SrTiIrIn (F-43m); PBEsol+DMFT; calculated band gap 0.41 eV
ordered Si₀.₅Ge₀.₅ (Pmma, no. 51), +4.5% (010) biaxial strain, out-of-plane dimension fixed; DFT-HSE06; calculated band gap 0.39 eV [observed: Si0.5Ge0.5 (alloy, amorphous): optical gap 1.43 eV (film, hydrogenated a-Si,Ge:H, about 50 at.% Ge, magnetron sputtered, Tauc plot)]
FeGa₁₂Ru₃ (Amm2, no. 38), ε_biax = +1.2% in the (001) plane; DFT-HSE06; calculated band gap 0.82 eV
In5GaP5As (P3m1), -1% biaxial strain in the (11-20) plane; DFT-r2SCAN; calculated band gap 0.52 eV
CuCd2GaSe4 (I-4), -3.6% biaxial strain in the (110) plane; DD-r²SCANH; calculated band gap 1.22 eV
CuIrZr (Cmcm, no. 63); DFT-HSE06; calculated band gap 0.00 eV
CsSrSb (P4/nmm); DFT-HSE06; calculated band gap 1.87 eV
AgCd₂Sc (Fm-3m, no. 225), at the lattice parameters of ScAgZn₂; HSE03; calculated band gap 0.00 eV
Ca₂F₂S (P-3m1, no. 164); DFT-HSE06; calculated band gap 4.78 eV
Nb₄Rh₄SbSn₃ (P-43m, no. 215), ε_biax = -1% in the (111) plane; HSE03; calculated band gap 0.00 eV
HfS₆Ti₂ (P-31m, no. 162); HSE06+D3(BJ); calculated band gap 0.75 eV
ordered AlP₀.₄As₀.₆ (I-4m2, no. 119); PBE0; calculated band gap 2.77 eV
HfO₆Pb₂Zr (P1, no. 1); DFT-HSE06 (remark: doubtful: the cells may differ in a second way, such as a distortion that only some of them made, so their differences needn't come from the stated change); calculated band gap 3.68 eV
Hf₂RuTa (P4/mmm, no. 123); PBEsol+SOC; calculated band gap 0.00 eV
AgIn₂NiSb₂ (F222, no. 22); DFT-HSE06; calculated band gap 0.00 eV
Ba₄InP₄Tl₃ (Cm, no. 8); optPBE-vdW; calculated band gap 1.07 eV